Calculated properties

r2SCAN meta-GGA gives the O atom (of those within 4 Å) whose 1s level changes most at an O vacancy holding one H (charge +1) in amorphous In-Zn mixed oxide with a molar In-to-Zn ratio of 1:1 (remark: such values missed their lab check; a learned potential made the glass; some sites include a lasting rearrangement of the glass) a ¹⁷O C_Q magnitude (mean of 12 sites) of 3.25 MHz, a lowest absolute value of C_Q(¹⁷O) across 12 sites of 1.75 MHz, a highest absolute value of C_Q(¹⁷O) across 12 sites of 5.33 MHz, a ¹⁷O C_Q magnitude std. dev. (1σ, 12 sites) of 1.07 MHz, a mean absolute nuclear quadrupole coupling constant C_Q of oxygen-17 across the 4 sites bonded to 2 indium and 2 zinc neighbours of 3.03 MHz and a mean absolute nuclear quadrupole coupling constant C_Q of oxygen-17 across the 4 sites bonded to 3 indium and 1 zinc neighbours of 2.86 MHz. r2SCAN ΔSCF on r2SCAN+rVV10 geometries predicts that a surface Ga atom (bonded to 3 O; 0.4 Å below the surface's top heavy atom; one of 4 alike) of bare β-Ga2O3(010) (remark: its lab check passed, but had no case like this; the surface is metastable, as it has a lower form) has a Ga 2p3/2 BE shift from the substrate signal of 0.50 eV, an initial-state part of BE(Ga 2p3/2) − BE(substrate Ga 2p3/2) of 0.53 eV and a Ga 2p3/2 core-level shift from the substrate line (final-state part only) of -0.03 eV. r2SCAN+rVV10 predicts that a 6-atom Nb cluster on the bare TiN(100) surface (lowest-energy flat-lying configuration) has a shortest Nb-Nb distance in the cluster of 2.43 Å, a closest contact with a surface N atom of 2.04 Å, a Bader charge transfer from the cluster to the support (positive when the cluster loses electrons) of 0.95 e, a m_s of the cluster (Hirshfeld, net) of 3.0 μ_B and an adhesion energy from a single-point free-cluster reference at the supported geometry (positive if bound) of 16.46 eV. ωB97M-V//ωB97X-D3(BJ) gives the gas-phase abstraction Ni(EtCp)2 + H → Ni(cyclo[C(CH2CH2)CHCHCHCH])(EtCp) + H2 (remark: this method missed its lab check on transition metals' reaction enthalpies) a H(products) − H(reactants) at 298 K of -0.7 kJ mol⁻¹, a reaction Gibbs free energy (T = 100 °C, p = 1 bar) of 1.0 kJ mol⁻¹, a reaction Gibbs free energy (T = 200 °C, p = 1 bar) of 0.8 kJ mol⁻¹, a reaction Gibbs free energy (T = 300 °C, p = 1 bar) of 0.6 kJ mol⁻¹ and a reaction Gibbs free energy (T = 400 °C, p = 1 bar) of 0.2 kJ mol⁻¹. transition-state theory on PBE0-D3(BJ) on r2SCAN+rVV10 geometries predicts that one HF molecule in amorphous Si42C10O64 cell representing H-free SiOC with 9 at.% C (remark: not checked against measurements; the glass is a bond-switching model; may hold only below about 10^3 Pa; for the intact gas, which may also react with the glass; uncertain by an order of magnitude or more; a real film may be far more permeable; in some cells a lower path may be missing, or one of the path's saddles is unconfirmed, so the barrier may be too low) has a log10 permeability in mol/(m s Pa) at 25 °C (dilute-gas limit, median of 5 cells) of -14.4. r2SCAN+rVV10//rev-vdW-DF2 predicts that the reaction Ta(HN(CH3)2)(N(CH3)2)3(NH)* → Ta(N(CH3)2)3(NH)* + HN(CH3)2* on N-terminated ε-TaN(10-11) (remark: this method puts whole depositions too far uphill) has a ΔE_rxn (species adsorbed separately) of -2.34 eV. RPBE//rev-vdW-DF2 gives c-[CCCCHCHCH]* → CCHCHCHCC* on Ir(111) an activation energy (E_a) relative to the adsorbed reactant state of 0.97 eV. r2SCAN+rVV10 predicts that pentakis(dimethylamido)tantalum adsorbed on a full inhibitor layer of bis(dimethylamino)dimethylsilane (bound by SiMe2(NMe2)2 → SiC4H12N* + C2H6N*; 1.3 per nm²) on bare W(110) (1.48 nm² cell) (remark: not checked against measurements) has a molecular adsorption energy (negative if bound) of -0.74 eV. rev-vdW-DF2 gives the reaction SiBr2I* → SiBr2* + I* on Si-terminated Mo3Si(110) (remark: this method missed its lab check) an activation energy (E_a) relative to the adsorbed reactant state of 0.12 eV. r2SCAN+rVV10 on rescaled rev-vdW-DF2 geometries predicts that the atomic H adsorbate on the Al(111) slab (hydrogen in the energetically favored site, area density 2.0 nm⁻²) (remark: the same calculation in rev-vdW-DF2 missed its lab check on pure metals) has an adsorption energy of H relative to ½ H2(g) (negative = exothermic) of 0.21 eV. scalar-relativistic ωB97M-V predicts that a pair of neutral N and Ca atoms in vacuum (lowest-energy state found, classical scattering from the repulsive branch, as a function of c.m. collision energy) (remark: not checked against measurements; the basis may hold a barely bound electron too tightly) has a momentum-transfer cross section at 300 eV of 1.17 Å², a momentum-transfer cross section at 1000 eV of 0.512 Å² and a momentum-transfer cross section at 3000 eV of 0.202 Å². scalar-relativistic LDA gives an isolated pair of neutral Fe and Cu atoms (lowest electronic state found, classical scattering by the repulsive part of the potential, by centre-of-mass energy) (remark: not checked against measurements) a momentum-transfer cross section at 100 eV of 3.22 Å², a momentum-transfer cross section at 300 eV of 2.00 Å², a momentum-transfer cross section at 1000 eV of 1.06 Å² and a momentum-transfer cross section at 3000 eV of 0.565 Å².